r²SCAN predicts that Ba<sub>3</sub>Mg<sub>4</sub>In<sub>4</sub> [Immm, #71] has a second-order elastic constant C<sub>44</sub> of 19.0 GPa, a second-order elastic constant C<sub>55</sub> of 22.5 GPa and a second-order elastic constant C<sub>66</sub> of 27.7 GPa.